Q: What does DFT (LDA) give for polar orthorhombic (Pca21) Hf0.5Zr0.5O2 ((111) film at 0% biaxial strain, one quasi-random Hf16Zr16O64 cell, single domain, axis 1 the long one and 3 along the polarization as counted from fluorite) (remark: not checked against measurements)?
A: The second-order elastic constant C11 is 419 GPa, the second-order elastic constant C22 is 407 GPa, the second-order elastic constant C33 is 388 GPa, the second-order elastic constant C23 is 137 GPa, the second-order elastic constant C13 is 133 GPa and the second-order elastic constant C12 is 171 GPa.

Task: estimate the hybrid DFT (HSE06) result for ZrO₂ (polar orthorhombic Pca2₁) doped with Lu on 12.5% of the cation sublattice and charge-balanced by vacancies on 3.12% of O sites (zero external stress, one Zr₂₈Lu₄O₆₂ SQS supercell, one domain, index 1 for the long axis and 3 for the polar axis, pointing along P relative to fluorite) (remark: not checked against measurements; the polar phase is strongly distorted).
Answer: second-order elastic constant C11 328 GPa, second-order elastic constant C22 393 GPa, second-order elastic constant C33 385 GPa, second-order elastic constant C23 132 GPa, second-order elastic constant C13 96 GPa and second-order elastic constant C12 131 GPa

Task: estimate the DFT-PBEsol result for erbium-doped wurtzite AlN (50% of cation sites) (0 GPa, Al₂₄Er₂₄N₄₈ quasirandom supercell, single configuration, one polar domain) (remark: not checked against measurements).
Answer: second-order elastic constant C11 209 GPa, second-order elastic constant C12 129 GPa, second-order elastic constant C13 118 GPa, second-order elastic constant C33 160 GPa and second-order elastic constant C44 77 GPa

Task: estimate the DFT (LDA) result for (Zn, Si)-codoped w-GaN with Zn on 8.33% and Si on 8.33% of cation sites ((0001) monodomain film, in-plane biaxial strain +2%, a single quasi-random Ga₄₀Zn₄Si₄N₄₈ configuration) (remark: not checked against measurements).
Answer: second-order elastic constant C11 326 GPa, second-order elastic constant C12 107 GPa, second-order elastic constant C13 94 GPa, second-order elastic constant C33 359 GPa and second-order elastic constant C44 97 GPa

Task: estimate the DFT-PBEsol result for wurtzite-type GaN doped with beryllium on 8.33% of the cation sites and oxygen on 8.33% of the anion sites (0 GPa, Ga₄₄Be₄N₄₄O₄ quasirandom supercell, single configuration, one polar domain) (remark: not checked against measurements).
Answer: second-order elastic constant C11 319 GPa, second-order elastic constant C12 116 GPa, second-order elastic constant C13 89 GPa, second-order elastic constant C33 372 GPa and second-order elastic constant C44 87 GPa

Q: What does DFT (r2SCAN) give for (Li, Si)-codoped w-AlN with Li on 8.33% and Si on 16.7% of cation sites (0 GPa, Al₃₆Si₈Li₄N₄₈ quasirandom supercell, single configuration, one polar domain) (remark: not checked against measurements)?
A: The second-order elastic constant C11 is 380 GPa, the second-order elastic constant C12 is 124 GPa, the second-order elastic constant C13 is 95 GPa, the second-order elastic constant C33 is 368 GPa and the second-order elastic constant C44 is 117 GPa.

Q: What does DFT (LDA) give for Pca2₁ HfO₂ with 3.12% Sc on cation sites and 1.56% F on anion sites (zero external stress, one Hf₃₁ScO₆₃F SQS supercell, one domain, index 1 for the long axis and 3 for the polar axis, pointing along P relative to fluorite) (remark: not checked against measurements)?
A: The second-order elastic constant C11 is 428 GPa, the second-order elastic constant C22 is 415 GPa, the second-order elastic constant C33 is 402 GPa, the second-order elastic constant C23 is 140 GPa, the second-order elastic constant C13 is 134 GPa and the second-order elastic constant C12 is 171 GPa.

Task: estimate the r2SCAN+rVV10 result for Hf₀.₅Zr₀.₅O₂ (polar orthorhombic Pca2₁) doped with Mg on 6.25% of the cation sublattice and charge-balanced by vacancies on 3.12% of O sites (zero external stress, one Hf₁₅Zr₁₅Mg₂O₆₂ SQS supercell, one domain, index 1 for the long axis and 3 for the polar axis, pointing along P relative to fluorite) (remark: not checked against measurements).
Answer: second-order elastic constant C11 354 GPa, second-order elastic constant C22 385 GPa, second-order elastic constant C33 395 GPa, second-order elastic constant C23 132 GPa, second-order elastic constant C13 109 GPa and second-order elastic constant C12 142 GPa

Task: estimate the DFT (LDA) result for (Zn, Ti)-codoped w-Al₀.₆₇Sc₀.₃₃N with Zn on 8.33% and Ti on 8.33% of cation sites (0 GPa, Al₂₄Sc₁₆Ti₄Zn₄N₄₈ quasirandom supercell, single configuration, one polar domain) (remark: not checked against measurements).
Answer: second-order elastic constant C11 293 GPa, second-order elastic constant C12 168 GPa, second-order elastic constant C13 147 GPa, second-order elastic constant C33 123 GPa and second-order elastic constant C44 102 GPa

Q: What does r2SCAN+rVV10 give for Hf₀.₅Zr₀.₅O₂:Ce (Pca2₁, Ce on 12.5% of cation sites) (one Hf₁₄Zr₁₄Ce₄O₆₄ quasi-random supercell as a single-domain (001) film, equibiaxial strain of 0%, Voigt axes set with 1 on the long axis and 3 on the polarization vector counted from the fluorite structure) (remark: not checked against measurements)?
A: The second-order elastic constant C11 is 362 GPa, the second-order elastic constant C22 is 387 GPa, the second-order elastic constant C33 is 379 GPa, the second-order elastic constant C23 is 136 GPa, the second-order elastic constant C13 is 119 GPa and the second-order elastic constant C12 is 148 GPa.

Q: What does r2SCAN+rVV10 give for polar orthorhombic (Pca21) HfO2 with N on 3.12% of the anion sites and F on 3.12% of the anion sites (unstressed Hf₃₂O₆₀N₂F₂ supercell, single-domain, long axis labelled 1, positive 3 along the polarization relative to the fluorite parent phase) (remark: not checked against measurements)?
A: The second-order elastic constant C11 is 412 GPa, the second-order elastic constant C22 is 418 GPa, the second-order elastic constant C33 is 417 GPa, the second-order elastic constant C23 is 139 GPa, the second-order elastic constant C13 is 120 GPa and the second-order elastic constant C12 is 157 GPa.

Q: What does DFT (r2SCAN) give for Hf₀.₅Zr₀.₅O₂ (polar orthorhombic Pca2₁) doped with Ca on 3.12% of the cation sublattice and charge-balanced by vacancies on 1.56% of O sites (one Zr₁₆Hf₁₅CaO₆₃ quasi-random supercell as a single-domain (111) film, equibiaxial strain of -2%, Voigt axes set with 1 on the long axis and 3 on the polarization vector counted from the fluorite structure) (remark: not checked against measurements)?
A: The second-order elastic constant C11 is 405 GPa, the second-order elastic constant C22 is 403 GPa, the second-order elastic constant C33 is 396 GPa, the second-order elastic constant C23 is 137 GPa, the second-order elastic constant C13 is 133 GPa and the second-order elastic constant C12 is 166 GPa.

Q: What does r2SCAN+rVV10 give for ZrO₂ (polar orthorhombic Pca2₁) doped with Ca on 3.12% of the cation sublattice and charge-balanced by vacancies on 1.56% of O sites (one Zr₃₁CaO₆₃ quasi-random supercell as a single-domain (111) film, equibiaxial strain of -3%, Voigt axes set with 1 on the long axis and 3 on the polarization vector counted from the fluorite structure) (remark: not checked against measurements)?
A: The second-order elastic constant C11 is 417 GPa, the second-order elastic constant C22 is 384 GPa, the second-order elastic constant C33 is 356 GPa, the second-order elastic constant C23 is 124 GPa, the second-order elastic constant C13 is 141 GPa and the second-order elastic constant C12 is 181 GPa.

Q: What does DFT (r2SCAN) give for (Mg, W)-codoped w-GaN with Mg on 25% and W on 8.33% of cation sites (0 GPa, Ga₃₂Mg₁₂W₄N₄₈ quasirandom supercell, single configuration, one polar domain) (remark: not checked against measurements)?
A: The second-order elastic constant C11 is 271 GPa, the second-order elastic constant C12 is 109 GPa, the second-order elastic constant C13 is 89 GPa, the second-order elastic constant C33 is 272 GPa and the second-order elastic constant C44 is 75 GPa.

Q: What does DFT (r2SCAN) give for polar orthorhombic (Pca2_1) ZrO₂, Y on 12.5% of cation sites, Ge on 6.25% of cation sites, compensating O vacancies on 3.12% of O sites (zero external stress, one Zr₂₆Y₄Ge₂O₆₂ SQS supercell, one domain, index 1 for the long axis and 3 for the polar axis, pointing along P relative to fluorite) (remark: not checked against measurements; the polar phase is strongly distorted)?
A: The second-order elastic constant C11 is 296 GPa, the second-order elastic constant C22 is 359 GPa, the second-order elastic constant C33 is 351 GPa, the second-order elastic constant C23 is 117 GPa, the second-order elastic constant C13 is 95 GPa and the second-order elastic constant C12 is 116 GPa.

Task: estimate the DFT (r2SCAN) result for Hf₀.₅Zr₀.₅O₂ (polar orthorhombic Pca2₁) doped with Mg on 3.12% of the cation sublattice and charge-balanced by vacancies on 1.56% of O sites (one Zr₁₆Hf₁₅MgO₆₃ quasi-random supercell as a single-domain (111) film, equibiaxial strain of +3%, Voigt axes set with 1 on the long axis and 3 on the polarization vector counted from the fluorite structure) (remark: not checked against measurements).
Answer: second-order elastic constant C11 150 GPa, second-order elastic constant C22 343 GPa, second-order elastic constant C33 349 GPa, second-order elastic constant C23 91 GPa, second-order elastic constant C13 17 GPa and second-order elastic constant C12 39 GPa